Computed values

V_O + 2 F near the m-HfO₂(001)/a-SiO₂ interface, 2.0 Å deep in a-SiO₂, measured from interface 1 by HSE06 (remark: one site in one model; not checked against measurements) => binding energy (positive if bound) relative to 2 free F atoms (Fermi level at the VBM of monoclinic HfO2) 3.49 eV, binding energy (positive if bound) relative to 2 free F atoms (Fermi level at mid-gap of monoclinic HfO2) 9.18 eV
an O vacancy with added 2 F near the interface of SiO2 on Si0.75Ge0.25(001) strained to Si, 5.6 Å into the amorphous SiO2 from interface 1 by HSE06 (remark: one site in one model; its depth differs with its charge; not checked against measurements) => total binding energy with respect to 2 isolated F atoms (positive = stable), with the charge state held at 0 11.06 eV, energy to remove 2 F atoms to the free-atom limit, Fermi level at the top of the Si₀.₇₅Ge₀.₂₅ valence band 11.06 eV, energy released on binding 2 free F atoms, EF at mid-gap of Si₀.₇₅Ge₀.₂₅ 11.06 eV, binding energy relative to 2 free F atoms (positive if bound), Fermi level at the CBM of Si₀.₇₅Ge₀.₂₅ 11.06 eV